With PW6B95-D3(BJ)//ωB97X-D3(BJ), we obtain for the gas-phase formation of In(SiHCl₂)Cl₂ and HCl from InCl₃ and SiH₂Cl₂ by silylation (remark: not checked against measurements) a ΔH of reaction at 298 K of 64.2 kJ/mol.